Simulation summary

- a rearranged form of bare C54-TiSi2(001), after adsorbing 11.5 S per nm², 1.57 nm² cell: r2SCAN+rVV10 (remark: a rebuilt layer, which a real surface needn't reach; from a provisional projection) bond-averaged ICOHP before surface treatment for the surviving backbonds to Si and Ti of a surface Ti atom to which the treatment attaches 3 S -1.90 eV, bond-averaged ICOHP after surface treatment for the surviving backbonds to Si and Ti of a surface Ti atom with 3 newly attached S -1.61 eV
- amorphous In2O3, In atom (bonded to 4 O; to 5 O without the defect; 3.07 Å from the defect) at interstitial H (charge -1; as a hydroxyl; nearest metals In at 2.5 Å, In at 2.7 Å, In at 2.9 Å, In at 2.9 Å and In at 3.1 Å): DFT-r2SCAN (remark: such values missed their lab check, which had only other elements; a learned potential made the glass; the structure isn't a minimum in HSE06; it may ionize in a larger cell; metals trap two of the electrons, and in HSE06 such forms are almost never as stable as charge +1) ¹¹⁵In quadrupole coupling C_Q (eQV_zz/h) -243 MHz, η (EFG) 0.56
- gas-phase pre-insertion complex of Al(CH3)2Cl and GeH2 leading to Al(GeH2Cl)(CH3)2, 2S+1 = 1: ωB97M-V//ωB97X-D3(BJ) (remark: not checked against measurements) relative enthalpy at 298 K (vs. separated reactants) -103.7 kJ mol⁻¹
- RhCl2* → RhCl* + Cl* on I-precovered Al/Rh-terminated RhAl(110) (4.9 I/nm²), simulation cell of 1.01 nm² in the surface plane: harmonic transition-state theory on RPBE//rev-vdW-DF2 (remark: the saddle has no imaginary mode on a rigid slab) 200 °C forward rate constant, log10(k/s⁻¹) 10.1, 300 °C forward rate constant, log10(k/s⁻¹) 10.6, 400 °C forward rate constant, log10(k/s⁻¹) 11.0, log10 of the backward rate constant in site⁻¹ s⁻¹ at 300 °C and unit coverages 6.3
- amorphous In-Ga-Zn oxide (In:Ga:Zn = 3:1:1), Zn atom (bonded to 4 O at 1.88 to 2.13 Å), defect-free, quenched sample 8: DFT-r2SCAN (remark: such values missed their lab check; a learned potential made the glass; the sign means little, as η is near 1) ⁶⁷Zn C_Q 26.7 MHz, η (EFG) 0.91
- 4H-SiC (P63mc), missing Si atom neighboring interstitial F (v_Si–F_i), Si(h) site, total magnetization 1 μ_B (q = 0) and 2 μ_B (q = -1): HISS (remark: the spin is unsure; may be a broken-symmetry spin state; such values missed their lab check) E(q = 0, R_eq of q = -1) − E(q = 0, R_eq of q = 0) 0.54 eV, HR factor, q = 0, starting at the q = -1 geometry 11, 1D effective phonon energy ħΩ, charge 0, 0/-1 CCD 43 meV, E(q = -1, R_eq of q = 0) − E(q = -1, R_eq of q = -1) 0.38 eV, HR factor, q = -1, starting at the q = 0 geometry 8.2, 1D effective phonon energy ħΩ, charge -1, 0/-1 CCD 39 meV
- tungsten substituting for gallium near the interface of amorphous Al2O3 on amorphous InGa3Zn2O8, 0.6 Å from interface 1 in a-InGa3Zn2O8, coordinated by 4 O: DFT-HSE06 (remark: one site in one model) spin-only total magnetic moment of the supercell, charge state +3 0.00 μ_B, W–O bond length, the shortest bond of the W atom, in charge state +3 1.721 Å, IAO charge on the tungsten atom (q = +3) 1.95 e
- initially unpassivated tungsten (100) surface with fluorine adsorbed to an areal density of 7.5 atoms/nm², reaction F(g) → F(surface), lateral cell area of 0.80 nm²: rev-vdW-DF2//r2SCAN+rVV10 (remark: r2SCAN+rVV10 missed its lab check; r2SCAN+rVV10's magnetism here may be an artefact) mean energy of reaction for building up this coverage from zero -5.68 eV